Simulation summary

r2SCAN+rVV10 gives an F atom (bonded to 3 Mo of the surface) of reacted SiF4 (split into F3Si (on O) and F (on Mo)) on Mo(110), with half a layer of O in threefold hollows (2×1) (coverage 0.89 per nm²) (remark: other products may be lower) a closest F–Mo contact distance to the surface of 2.12 Å, a maximum F–Mo bond distance to the substrate of 2.40 Å and a height above the topmost non-hydrogen atom of the adsorbate-free surface of 0.4 Å.